Computed values

NaMoO3 (space group Pm-3m) by r2SCAN (remark: the magnetic order is undecided) -> largest site-resolved magnetic moment 0.09 μ_B, spontaneous magnetization 0.03 T, magnitude of the spin polarization at the Fermi level 5 %, energy by which FM order is favored over the best competing order 1 meV per magnetic atom
SrLaCuMnO6 (space group Cm, No. 8) by r2SCAN -> largest site-resolved magnetic moment 2.44 μ_B, spontaneous magnetization 0.00 T